Simulation summary

compound & symmetry & method & remark & result \\
\hline
Rb3Ag2FeF9 & P-3m1 & r2SCAN & - & average spin moment per Fe atom including induced moments 3.98 μ_B \\
InRhSbO6 & P-31c & r2SCAN & - & average spin moment per Rh atom including induced moments 1 μ_B \\
AgFeF4 & Pmna & r²SCAN+U & - & average spin moment per Fe atom including induced moments 5 μ_B \\
Cs3BaMn2F9 & P-3m1 & r²SCAN+U & - & average spin moment per Mn atom including induced moments 5 μ_B \\
Co8PdS8 & Fm-3m & r2SCAN & With all its spins parallel, the crystal lies 3.9 meV per spin above this order in r2SCAN, which is far less than in the model. So its spins don't follow the model, and none of these values can be relied on & average spin moment per Co atom including induced moments 0.46 μ_B \\
RbMnH3 & P63/mmc & r2SCAN & With all its spins parallel, the crystal lies 34 meV per spin above this order in r2SCAN, which is far less than in the model. So its spins don't follow the model, and none of these values can be relied on & average spin moment per Mn atom including induced moments 4.69 μ_B \\
α-NaMnO2 & C2/m & r2SCAN & - & average spin moment per Mn atom including induced moments 3.94 μ_B \\
Ra2CeReO6 & Fm-3m & r2SCAN & - & average spin moment per Re atom including induced moments 2.96 μ_B \\
TiMo(PO4)3 & R3c & r²SCAN+U & - & average spin moment per Mo atom including induced moments 1 μ_B \\
TiPt3Zn2 & P4/mmm & r2SCAN & - & average spin moment per Ti atom including induced moments 0.79 μ_B \\
K3Fe2Se4 & Pnma & r2SCAN & - & average spin moment per Fe atom including induced moments 4.28 μ_B \\
CaFeOSe & Cmc21 & r2SCAN & - & average spin moment per Fe atom including induced moments 4 μ_B \\
EuCu2 & Imma & r²SCAN+U & - & average spin moment per Eu atom including induced moments 7.19 μ_B \\
epsilon-FeO(OH) & Pmn21 & r²SCAN+U & - & average spin moment per Fe atom including induced moments 5 μ_B \\
LaMgCo2Ge2 & P4mm & r2SCAN & - & average spin moment per Co atom including induced moments 0.96 μ_B \\
NiAuF & Pmn21 & r2SCAN & - & average spin moment per Ni atom including induced moments 1.49 μ_B \\
K2CrOF5 & Cmcm & r²SCAN+U & - & average spin moment per Cr atom including induced moments 1 μ_B \\
Na2NiPtO4 & P2/m & r²SCAN+U & - & average spin moment per Ni atom including induced moments 2 μ_B \\
GdLuCu2O2S2 & P4mm & r2SCAN & - & average spin moment per Gd atom including induced moments 7 μ_B \\
Ba2SnVO6 & I4/mmm & r²SCAN+U & - & average spin moment per V atom including induced moments 1 μ_B \\
Ag4NiF6 & P4/mnc & r²SCAN+U & - & average spin moment per Ni atom including induced moments 2 μ_B \\
MgNbFeIr & F-43m & r2SCAN & - & average spin moment per Fe atom including induced moments 1.93 μ_B \\
NaV2Cl8 & C2/m & r2SCAN & - & average spin moment per V atom including induced moments 1.5 μ_B \\
ZrVF6 & Fm-3m & r²SCAN+U & - & average spin moment per V atom including induced moments 3 μ_B \\
LiCuP3O9 & P212121 & r²SCAN+U & - & average spin moment per Cu atom including induced moments 1 μ_B \\
Ba3Ru2O7 & Cmmm & r2SCAN & - & average spin moment per Ru atom including induced moments 2.06 μ_B \\
MnV2O4 & I41/a & r2SCAN & - & average spin moment per Mn atom including induced moments 4.81 μ_B; average spin moment per V atom including induced moments 1.9 μ_B \\
TiNbO4 & P-1 & r²SCAN+U & - & average spin moment per Ti atom including induced moments 1 μ_B \\
Ba2CuOsO6 & I4/mmm & r2SCAN & - & average spin moment per Cu atom including induced moments 0.84 μ_B; average spin moment per Os atom including induced moments 1.77 μ_B \\
SrYNiO4 & I4mm & r2SCAN & - & average spin moment per Ni atom including induced moments 1 μ_B \\
aubertite (CuAl(SO4)2Cl·14H2O) & - & r²SCAN+U+rVV10 & - & average spin moment per Cu atom including induced moments 1 μ_B \\
Li4Re3O8 & R-3m & r2SCAN & - & average spin moment per Re atom including induced moments 0.86 μ_B \\